Computed values

## FeNi2O3 (space group P-3m1), +0.8% biaxial strain in the (10-10) plane
vdW-DF-C09 results
remark: not the ground state
volume: 9.1 Å³ per atom

## FeMnPdNi (space group Pmmm)
PW91 results
magnetic moment: 1.83 μB per atom